Simulation summary

formula, case, functional, remark, adsorbate-induced vacuum level shift relative to the adsorbate-free surface [eV]
a-InGaZnO4 (6.9 OH/nm²), "intact adsorbed Hf(NEtMe)4, surface concentration Γ = 0.43 nm⁻²", r²SCAN on r²SCAN+rVV10 geometries, "one small patch, and a learned potential made the glass; the surface is metastable, as it has a lower form; at best metastable, as a reacted form is lower", -0.26
amorphous HfO2 with 6.7 F per nm², "intact adsorbed TaCl5, coverage 0.84 per nm²", r²SCAN on r²SCAN+rVV10 geometries, "one small patch, and a learned potential made the glass; the surface is metastable, as it has a lower form", -0.29